Simulation summary

With HSE06, we obtain for a V_O filled by one H in amorphous In-Ga-O, In:Ga = 3:1 (averaged over sites) (remark: a learned potential made the glass; not checked against measurements) a ΔE per H for filling the vacancy from H2(g), q = 0 (empty) → +1 (filled), E_F = E_CBM (negative = favorable) of -0.54 eV and a ΔE per H for filling the vacancy from H2(g), q = +2 (empty) → +1 (filled), E_F = E_CBM (negative = favorable) of 0.03 eV.